Calculated properties

At the r2SCAN ΔSCF on r2SCAN+rVV10 geometries level, a surface Cu atom (bonded to 8 Cu, and to O of the adsorbate; 0.1 Å above the adsorbate-free surface's top heavy atom) beside intact adsorbed N2O on adsorbate-free Cu(100) (coverage 0.99 per nm²) (remark: at best metastable, as a reacted form is lower) shows a Cu 2p3/2 binding energy (referenced to the Fermi level, calibrated to one measured line) of 932.30 eV, a Cu 2p3/2 BE shift from the substrate signal of -0.50 eV, a Cu 2p3/2 CLS in the initial-state approximation, relative to the substrate peak of -0.51 eV and a final-state relaxation term in BE(Cu 2p3/2) − BE(substrate Cu 2p3/2) of 0.01 eV.

At the HSE06-D3(BJ)//r2SCAN+rVV10 level, the etch step (*O)2SiF2 + HF(g) + MeOH(g) → (*O)SiF3 + *OH + CH3OH(g) (HF breaking the Si-O back bond, with MeOH as the proton's relay) on α-quartz SiO2(0001) with 9.7 geminal silanols per nm² (1.44 nm² cell) shows a calculated electronic band gap of the thin slab prior to the step, with surface states included of 7.41 eV, a highest occupied orbital energy of the initial slab on the absolute vacuum scale of -9.10 eV, a lowest unoccupied level of the slab relative to the vacuum level before reaction of -1.69 eV, a calculated gap between the highest occupied and lowest unoccupied levels of the thin slab, surface states included, after the step and loss of any gaseous product of 7.44 eV, a vacuum-aligned highest occupied level of the product slab, free of gaseous products of -9.12 eV and a vacuum-aligned lowest unoccupied level of the product slab, free of gaseous products of -1.69 eV.

According to transition-state theory on PBEsol with r2SCAN+rVV10's prefactor, a single Sn atom adsorbed on Si(111) with a monolayer of H (one atop each top-layer Si atom) (remark: the same calculation in r2SCAN+rVV10 missed its lab check on barriers; it has partly or wholly broken a bond of the surface) has a rate constant k_hop(25 °C) per path, easiest direction of 11 s⁻¹, a rate constant k_hop(100 °C) per path, easiest direction of 2400 s⁻¹, a rate constant k_hop(250 °C) per path, easiest direction of 1.2e+06 s⁻¹ and a rate constant k_hop(400 °C) per path, easiest direction of 3.6e+07 s⁻¹.

According to r2SCAN+rVV10, 4H-SiC(11-20) with 18.6 Cl per nm² adsorbed onto the initially bare surface (1.07 nm² cell) (remark: a rebuilt layer, which a real surface needn't reach; from a provisional projection) has an average ICOHP of uncleaved carbon–silicon back bonds before the surface is modified (raised surface C with 1 added Cl attached) of -9.28 eV and an ICOHP on the modified surface averaged over the intact backbonds to Si neighbors of a raised surface C bearing 1 added Cl of -7.08 eV.

According to r2SCAN+rVV10, a surface N atom (bonded to 2 Si, and to C and Mg of the adsorbate; 0.5 Å below the adsorbate-free surface's top heavy atom) beside reacted MgCp2 (split into C5H5Mg (on N and Si) and C5H5 (on Si)) on bare (0001)-oriented β-Si3N4 surface (coverage 0.67 per nm²) (remark: the surface is metastable, as it has a lower form; other products may be lower) has a shortest N–Si bond of 1.71 Å, a longest N-Si bond distance of 1.73 Å, a substrate–adsorbate bond distance d(N–C) of 1.47 Å and a substrate–adsorbate bond distance d(N–Mg) of 2.36 Å.

According to r2SCAN, an extra La atom in amorphous TiB2 (relaxed from the largest voids, mean over sites) (remark: not checked against measurements; a learned potential made the glass; the glass settled further at some sites) has a solution energy with respect to elemental bulk La of 0.63 eV.

According to r2SCAN + harmonic transition-state theory, interstitial sulfur diffusion in titanium carbide (Fm-3m) (at rest S takes a site of C and pushes that atom out) (remark: not checked against measurements; the lowest interstitial has a host atom off its site, which may take a high barrier to reach; in the undisturbed crystal it would dissolve less, bind to vacancies much more strongly and perhaps move faster; a lower path may have been missed; most of the impurity would be trapped at vacancies, so a measured diffusivity would be lower; reaching this path from the most stable site may cost more) has a log10 of the diffusion coefficient in m²/s at 100 °C of -83.3, a log10 of the diffusion coefficient in m²/s at 400 °C of -49.5, a log10 of the diffusion coefficient in m²/s at 800 °C of -33.9, an apparent activation energy of the diffusion coefficient at 400 °C of 5.61 eV and a log₁₀ of the diffusivity prefactor in m²/s at 400 °C of -7.5.

According to CCSD(T) with measured sublimation enthalpies and rev-vdW-DF2's formation energy of the solid, the reaction TiCl4(g) + 2 SiH3CH3(g) → TiSi2(s) + 2 CH4(g) + 4 HCl(g) has a heat of reaction at 298 K (ΔH) of 1.57 eV.